{"formula": "ZnHfS2O", "sg": "Cc", "xc": "DFT-PBEsol", "CBM effective mass [m0]": 0.67}
{"formula": "NaIrSe2", "sg": "P-3m1", "xc": "DFT-r2SCAN", "CBM effective mass [m0]": 0.32}
{"formula": "KRhSe2", "sg": "R-3m", "xc": "DFT (LDA)", "CBM effective mass [m0]": 0.27}
{"formula": "TlInMo2O8", "sg": "P-3m1", "xc": "DFT-PBEsol", "CBM effective mass [m0]": 2.75}
{"formula": "InGa4Sb5", "sg": "Imm2", "xc": "DFT-r2SCAN", "remark": "doubtful: the gap is so narrow that the bands may be inverted", "CBM effective mass [m0]": 0.02}
{"formula": "Ba3SrBi2O", "sg": "Immm", "xc": "HSE12+SOC", "CBM effective mass [m0]": 0.18}
{"formula": "CdZn3Se2Te2", "sg": "R3m", "xc": "SCAN+rVV10", "CBM effective mass [m0]": 0.09}
{"formula": "InGa3Al2P6", "sg": "Pmm2", "xc": "DFT-PBEsol", "remark": "doubtful", "CBM effective mass [m0]": 0.31}